Computed values

indium phosphate (I4_1/amd) | DFT-PBEsol (remark: without LO-TO splitting) | highest-frequency Γ mode without LO–TO splitting: 1030 cm-1
Li5PS (P4/mmm) | rSCAN | formation energy from the elements: -1.05 eV/atom
WTi2Si6 (C222) | DFT (LDA) (remark: doubtful: it includes the strain energy of another functional's geometry) | formation energy from the elements: -0.60 eV/atom
RuCoPbO6 (P312), P = 4 GPa | HSEsol | largest local spin magnetic moment μ_spin: 1.732 μB
In4P2AsSb (I-4) | DFT-r2SCAN | formation energy from the elements: -0.32 eV/atom
Zr2CrN (P-3m1) | DFT-HSE06 | mean atomic volume: 17.0 A^3/atom
InAl3SbAs3 (P3m1) | DFT-r2SCAN | formation energy from the elements: -0.44 eV/atom
MgRh5 (P-62m) | AM05 | formation energy from the elements: -0.06 eV/atom
Cd2Zn3SeTe4 (R3m) | DFT-HSE06 | calculated minimum direct band gap: 1.436 eV
ordered Mg0.5Hg0.5S (R-3m) | PBEsol+D3(BJ) | formation energy from the elements: -0.81 eV/atom
NaLuPo2 (R-3m) | DFT-PBEsol | compression modulus: 30 GPa
TiCd2 (P4/nmm) | DFT (LDA) (remark: doubtful) | DOS near EF (about ±0.2 eV): 0.579 states/eV per atom
LaIrZn (P-6m2) | WC | DOS near EF (about ±0.2 eV): 0.466 states/eV per atom | average Fermi velocity: 4.240 10⁵ m/s
monoclinic indium germanate, +1.5% isotropic strain within the (001) plane | DFT-PBEsol | calculated minimum direct band gap: 1.857 eV [experiment: unstrained In2Ge2O7 (C2/m): band gap 4.43 eV]
ordered W0.5Mo0.5Ru (Pmmm), at the lattice parameters of WMoPt2 | DFT-r2SCAN | average nearest-neighbor distance ⟨dNN⟩: 2.713 Å | average distance from the Ru site to its 12 nearest neighbors: 2.787 Å
Ba3In2O6 (I4/mmm), -1% uniaxial strain along [110] | DFT-r2SCAN | strain energy per atom: 0.908 meV atom⁻¹ | σ_uniaxial (tensile > 0): -1.682 GPa
Ni3CuSn2 (P6/mmm) | N12 | DOS near EF (about ±0.2 eV): 0.507 states/eV per atom
HfCo2Au (P4/mmm) | r2SCAN+SOC | magnetization M: 0.23 μ_B/atom
CsAlH2 (Cmcm) | PET-OMat-S (machine-learned potential) | modulus of rigidity (Hill average): 8.05 GPa | Hill-averaged Young's modulus: 20.56 GPa | isotropic Poisson ratio (VRH): 0.278 | polycrystalline longitudinal sound velocity: 3.073 km s⁻¹ | transverse elastic wave velocity in the polycrystal: 1.705 km s⁻¹ | Debye temperature ΘD from the average sound velocity: 195.3 K
ordered Cd0.5Hg0.5S (R3m) | DFT-HSE06 | wavenumber of the lowest-lying optical phonon at the Brillouin zone centre (negative if imaginary): 24.85 cm-1
NbMoS3Se (P3m1), +1.5% uniaxial strain along [11-20] | r2SCAN+D3(BJ) | mean atomic volume: 19.4 A^3/atom
Sc3InN4 (Pm-3m), at 1.5 GPa | WC+SOC | calculated minimum direct band gap: 0.663 eV
ZrNi2Cu3 (Cmmm) | PET-OMat-S (machine-learned potential) | mean atomic volume: 13.4 A^3/atom
KAg3ZrSe4 (P-43m), -0.8% uniaxial strain along [110] | LAK | calculated band gap: 1.63 eV
WPt3 (P6_3/mmc) | AM05 (remark: doubtful) | DOS near EF (about ±0.2 eV): 0.571 states/eV per atom
RbCrS2 (R3m), -1% isotropic strain within the (10-10) plane | DFT-PBEsol | calculated band gap: 0.95 eV
Au2InAlS2Se2 (C2) | DFT-r2SCAN | wavenumber of the lowest-lying optical phonon at the Brillouin zone centre (negative if imaginary): 23.85 cm-1
HgCd4SeTe4 (R3m), +1.5% isotropic strain within the (0001) plane | Stillinger-Weber (force field) (remark: without LO-TO splitting) | highest-frequency Γ mode without LO–TO splitting: 229 cm-1
YTiBr2Cl4 (P1) | PET-OMat-S+D3(BJ) (machine-learned potential) | modulus of rigidity (Hill average): 7.20 GPa | Hill-averaged Young's modulus: 18.34 GPa | highest Gamma-point phonon wavenumber of the calculated cell: 309.8 cm-1 | isotropic Poisson ratio (VRH): 0.273
Pt3Si (Pm-3m) | DFT-HSE06 | DOS near EF (about ±0.2 eV): 0.264 states/eV per atom | average Fermi velocity: 3.992 10⁵ m/s
Hf4AlPC2 (P-6m2), at the lattice parameters of Hf4InPC2 | DFT-r2SCAN (remark: without LO-TO splitting) | highest-frequency Γ mode without LO–TO splitting: 535 cm-1
Ta2WVC4 (Pmm2) | optPBE-vdW | calculated band gap: 0.00 eV